DFT (PBE) run on monoclinic Be5ZnO6 (space group Cm), (001) biaxial strain, ε = +1% finished: energy relative to the unstrained cell = 1.818 meV/atom, mean in-plane stress, positive in tension = 3.983 GPa
PBE+D3(BJ) run on rhombohedral Sb2Se2Te (space group R3m), (0001) biaxial strain, ε = +3% finished: energy relative to the unstrained cell = 12.30 meV/atom, mean in-plane stress, positive in tension = 2.308 GPa
r2SCAN+D3(BJ)-ATM run on rhombohedral ZrSn3S8 (space group R-3m), +1.6% axial strain in the [0001] direction finished: energy relative to the unstrained cell = 1.526 meV/atom, uniaxial stress, positive in tension = 1.305 GPa
DFT (PBE) run on Co2NiSi6 (space group P-3m1), +2.4% biaxial strain in the (11-20) plane, other dimensions held (remark: doubtful) finished: energy relative to the unstrained cell = 17.13 meV/atom
SevenNet-l3i5 (machine-learned potential) run on monoclinic ScCu2AlO4 (space group C2/m), (001) biaxial strain, ε = +1.5% finished: energy relative to the unstrained cell = 4.600 meV/atom, mean in-plane stress, positive in tension = 4.208 GPa
SevenNet-l3i5 (machine-learned potential) run on cubic ordered In0.75Ga0.25P (space group P-43m), under biaxial strain of +2.4% in the (111) plane, other dimensions fixed finished: energy relative to the unstrained cell = 13.31 meV/atom, mean in-plane stress, positive in tension = 3.405 GPa
PET-OMAD-S+D3(BJ) (machine-learned potential) run on monoclinic Ge2SiN4 (space group Pm), +1% axial strain in the [010] direction finished: energy relative to the unstrained cell = 1.368 meV/atom, uniaxial stress, positive in tension = 3.795 GPa
SevenNet-l3i5 (machine-learned potential) run on monoclinic NbWGe2Si2 (space group Cm), (001) biaxial strain, ε = -2% finished: energy relative to the unstrained cell = 11.40 meV/atom, mean in-plane stress, positive in tension = -6.295 GPa
CHGNet 0.3.0+D3(BJ) (machine-learned potential) run on orthorhombic zinc germanium nitride, (001) biaxial strain, ε = -1.2% finished: energy relative to the unstrained cell = 2.667 meV/atom, mean in-plane stress, positive in tension = -3.177 GPa
rigid-ion Morse (force field) run on orthorhombic ordered Sn0.75Si0.25O2 (space group Pmmm), under biaxial strain of +2% in the (010) plane, other dimensions fixed finished: energy relative to the unstrained cell = 14.54 meV/atom, mean in-plane stress, positive in tension = 10.01 GPa
DFT-LDA run on BiSbTe3, sheet, +1.5% biaxial strain in its plane finished: energy relative to the unstrained cell = 3.290 meV/atom, mean in-plane stress, positive in tension = 1.095 N/m
PET-MAD-S 1.6 (machine-learned potential) run on orthorhombic TiRu3Al6 (space group Amm2), (010) biaxial strain, ε = -1% finished: energy relative to the unstrained cell = 2.913 meV/atom, mean in-plane stress, positive in tension = -3.387 GPa
SevenNet-l3i5 (machine-learned potential) run on K4CuAgP2 (space group C2/m), +0.5% biaxial strain in the (100) plane finished: energy relative to the unstrained cell = 0.144 meV/atom, mean in-plane stress, positive in tension = 0.163 GPa
PET-OMat-S (machine-learned potential) run on Na3As-type sodium antimonide, +2% axial strain in the [1-100] direction finished: energy relative to the unstrained cell = 1.121 meV/atom, uniaxial stress, positive in tension = 0.579 GPa
MACE-MPA-0 (machine-learned potential) run on orthorhombic In3PAs2 (space group Pmm2), under biaxial strain of +2% in the (001) plane, other dimensions fixed finished: energy relative to the unstrained cell = 8.544 meV/atom, mean in-plane stress, positive in tension = 2.288 GPa
PET-OMAD-S (machine-learned potential) run on orthorhombic In2Al2N3P (space group Pmm2), -1.5% axial strain in the [100] direction finished: energy relative to the unstrained cell = 1.626 meV/atom, uniaxial stress, positive in tension = -2.474 GPa